ordered Ta0.5Nb0.5As0.5P0.5 in Cm, No. 8 by r2SCANh -> energy of mixing ΔE_mix (reference states: Nb2AsP and Ta2AsP, both in space group Cm) 0.426 meV per atom